First-principles data

According to PBEsol on rescaled r2SCAN geometries, a free-standing (100) nanofilm (thickness 0.72 nm) of NiAl (Pm-3m, no. 221) (5 atomic layers thick, Al-terminated top and bottom, top side covered with 6.1 ordered H adatoms per nm², current in the [010] direction at 300 K) (remark: not checked against measurements) has a ballistic conductance per width of 7.39 G₀/nm, a ballistic conductance per cross-sectional area of 0.800 ×10¹⁵ S/m², a ratio to the bulk's ballistic conductance per area of 0.804 and a ratio to the bulk's conductivity (at the same constant relaxation time) of 0.871.
According to PBEsol on rescaled r2SCAN geometries, a free-standing (111) nanofilm (thickness 1.78 nm) of Ir (Fm-3m, no. 225) (8 atomic layers thick, top surface covered by an ordered fluorine overlayer at 7.8 atoms nm⁻², T = 300 K, current ∥ [1-21]) (remark: not checked against measurements) has a ballistic conductance per width of 33.7 G₀/nm, a ballistic conductance per cross-sectional area of 1.48 ×10¹⁵ S/m², a ratio to the bulk's ballistic conductance per area of 0.729, a ratio to the bulk's conductivity (at the same constant relaxation time) of 0.566 and a ratio to the clean film's ballistic conductance (along the same crystal direction) of 0.881.
According to r2SCAN, a free-standing (10-10) nanofilm (thickness 1.12 nm) of Pd2Si (P-62m, no. 189) (14 atomic planes, Pd termination top and bottom, bulk-truncated d12(Pd–Si) = 0.34 Å, 300 K, I ∥ [0001]) (remark: not checked against measurements) has a ballistic conductance per width of 5.12 G₀/nm, a ballistic conductance per cross-sectional area of 0.354 ×10¹⁵ S/m², a ratio to the bulk's ballistic conductance per area of 0.754 and a ratio to the bulk's conductivity (at the same constant relaxation time) of 0.535.
At the r2SCAN level, a free-standing (110) nanofilm (thickness 3.05 nm) of NiSi2 (Fm-3m, no. 225) (number of atomic layers: 16, T: 300 K, transport axis: [1-10]) (remark: not checked against measurements) shows a ballistic conductance per width of 16.4 G₀/nm, a ballistic conductance per cross-sectional area of 0.418 ×10¹⁵ S/m², a ratio to the bulk's ballistic conductance per area of 0.758 and a ratio to the bulk's conductivity (at the same constant relaxation time) of 0.673.